DFT results

r²SCAN predicts that Li$_{2}$Th(AsO$_{4}$)$_{2}$ in P2$_{1}$/c, no. 14 has a theoretical E$_{gap}$ of 5.04 eV.